Simulation summary

## In3B2As5 [Imm2], +3% (100) biaxial strain
PET-OMAD-S (machine-learned potential) results
energy relative to the unstrained structure: 17.52 meV/atom
average in-plane stress (tensile positive): 4.107 GPa

## Y5ScRh3Pd3 [Imm2]
DFT (PBEsol) results
formation energy: -0.84 eV per atom

## Ru2RhNi2Pt5 [R-3m]
SevenNet-l3i5 (machine-learned potential) results
formation energy: 0.06 eV per atom

## KCO2H [Cmcm], +2% biaxial strain in the (100) plane
r²SCANh results
reflectance (589 nm): 4.088 %
index of refraction at 589 nm: 1.507
k (589 nm): 0.000
index of refraction at 193 nm: 1.746
k (193 nm): 0.007

## PdCrSe4 [P2/m], AFM, alternating (100) planes
r²SCAN+rVV10 results
calculated energy band gap: 0.00 eV

## Ba2PbMnO6 [P-3m1], spin-parallel state
GW (G₀W₀@r²SCAN) results
calculated energy band gap: 2.65 eV

## AuCu2AsSe4 [P-42m]
DFT (PBEsol) results
DOS within ~0.2 eV of EF: 0.615 states/eV per atom

## YPt3 [Pm-3m], in the unit cell of YSn3
DFT (PBEsol) results
remark: doubtful
mean Fermi velocity ⟨vF⟩: 2.911 10⁵ m/s